Computed values

formula; space group; system; theory; remark; result
CrMo2S2Se4; P3m1; -; HSE06; "not the ground state; doubtful: it includes the strain energy of another functional's geometry"; ΔHf -0.5 eV per atom
RhNiCs2S4; P2/c; ε_[010] = -3%, uniaxial; HSE06; -; volume per atom 22 Å³/atom
MnCrHf2; Fm-3m; ε = -3% along [111], all other strain components zero; HSE06; -; "N(E) within ~0.2 eV of EF 0.311 states/eV per atom; spin polarization P close to the Fermi level -65.08 %; maximum local spin moment 3.114 Bohr magnetons"
Rb2Cd2SbBi; P4mm; -; PBEsol; -; volume per atom 34 Å³/atom
PtTaSe4; P2/m; -; PBEsol; -; calculated energy band gap 0.0 eV
Nb3Al; Immm; -; PBEsol; -; volume per atom 17 Å³/atom
GaB2As3; Imm2; -; HSE06; -; ΔHf -0.1 eV per atom
LaRuSi2; Cmcm; -; PBEsol; -; volume per atom 19 Å³/atom
Cd3MgSSe3; P3m1; -; r2SCAN+rVV10; -; CBM effective mass 0.14 m0
C4H8N10O8; P-1; under an applied pressure of 2 GPa; SOGGA; doubtful; CBM effective mass 4.51 m0
CdPb5Se3Te3; P3m1; -3% (11-20) biaxial strain; HSE06; -; relative change in the (11-20) interplanar spacing 3.412 %
AlRbI4O12; C2; -; PBEsol; -; volume per atom 16 Å³/atom
SnPb4Se3Te2; I4mm; -; GFN1-xTB (tight binding); -; volume per atom 27 Å³/atom
NpAsTe; P4/nmm; ε = +3% along [001], all other strain components zero; r2SCAN; -; net spin moment 1.2 μB/atom
CrHfN; P4/nmm; ε_[001] = -1%, uniaxial; HSE06; -; calculated energy band gap 0.0 eV
Bi3Sn2Au6Sb; Amm2; -; r2SCAN; -; N(E) within ~0.4 eV of EF 0.416 states/eV per atom
ReRh3As4; Pm; biaxially strained by +2% in the (001) plane, cell otherwise fixed; HSE06; -; calculated energy band gap 0.0 eV
Cu2CoLa6Ba3; P-31m; P-31m chemical order, 67% hetero-pairs; HSEsol; -; calculated energy band gap 0.0 eV
Zr4SiN5; R-3m; at 2 GPa; optPBE-vdW; -; N(E) within ~0.2 eV of EF 0.365 states/eV per atom
Sn4Rh; P3_121; under an applied pressure of 1 GPa; HSE06; -; N(E) within ~0.4 eV of EF 0.245 states/eV per atom
Ge2TeS3; C2; -; TASK; doubtful; harmonic mean of the directional hole effective masses 1.472 m0
NiCr3; Cmmm; -; PBEsol; -; bulk elastic modulus 271 GPa
CdZnSr4O6; C2/m; -; PBEsol; -; volume per atom 15 Å³/atom
C6H4ClNO; P2_1; -; LDA; doubtful; harmonic mean of the directional hole effective masses 2.560 m0
ZrMoWO8; Cm; +1.5% uniaxial strain along [010]; LDA; doubtful; harmonic mean of the directional hole effective masses 1.918 m0
C3NH5Br; -; 2D sheet; rVV10; -; ionization potential (IP) 6.6 eV
NiIrMnV; Pmmm; -; r2SCAN+rVV10; doubtful; net spin moment 0.6 μB/atom
CuCo4; R-3m; -; PBEsol; -; volume per atom 11 Å³/atom
Cs2PdHgBr6; I4/mmm; -3% uniaxial strain along [100], other dimensions held; r2SCAN; -; "E_strain 3.058 meV/atom; tension-positive uniaxial stress -0.900 GPa"
MoMgN2; P6_3mc; -; PET-OMAD-S (machine-learned potential); without LO-TO splitting; maximum zone-center phonon frequency (no LO-TO splitting) 819 cm^-1
EuCsTe2; P6_3/mmc; ε_[0001] = +2.4%, uniaxial; r2SCAN; -; "N(E) within ~0.2 eV of EF 0.859 states/eV per atom; spin polarization P close to the Fermi level 74.79 %; maximum local spin moment 6.286 Bohr magnetons; E_strain 2.168 meV/atom; tension-positive uniaxial stress 0.647 GPa"
ZnPbHg6S8; Pm; -; PBEsol; -; "density 7.049 g/cm^3; average nearest-neighbour interatomic distance 2.493 Å; unit-cell edge length a 6.798 Å; cell length b 8.318 Å; cell parameter along the c axis 7.218 Å; β (conventional cell) 90.49 deg"